Simulation summary

Formula & Functional & Electronic permittivity & Refractive index & Birefringence & Reflectance below the gap & Electronic polarisability [Å³ per formula unit] & experimental value \\
\hline
anatase TiO₂ & DFT-HSE06 & 5.32 & 2.31 & 0.065 & 0.156 & 4.82 & electronic permittivity 6.25 (anatase, single crystal, from square of refractive index), refractive index 2.5 (anatase), size of the birefringence 0.073 (anatase, at 589 nm) \\